* sodium trifluorozincate (NaZnF3) in #204: r2SCAN meta-GGA total magnetic moment per atom 0.00 Bohr magnetons per atom
* lithium yttrium zirconium oxide LiYZrO4 in #29: r2SCAN meta-GGA volume 12.5 Å3/atom
* potassium hexachloroplumbate(IV) (K2PbCl6) in #14: r2SCAN+rVV10 formation enthalpy -1.60 eV/atom
* tungsten rhenium boride WReB in #69: r2SCAN meta-GGA formation enthalpy -0.24 eV/atom